First-principles data

| Crystal | System | Theory | Remark | Segregation energy from a substitutional site in bulk Mo (negative if bound) (most stable site) [eV] |
|---|---|---|---|---|
| bcc Mo Σ3 (111)[1-10] symmetric tilt grain boundary containing Ge solute | one solute atom per 0.69 nm² | RPBE | the same calculation in r2SCAN missed its lab check | -0.77 |